Calculated properties

## AgCuBr2 (space group R3m), (11-20) surface, 6.3 Å film
GGA-PBE results
electron affinity: 3.89 eV

## LiSbSe2 (space group Cm), (010) surface, 8.6 Å film
GGA-PBE results
electron affinity: 4.52 eV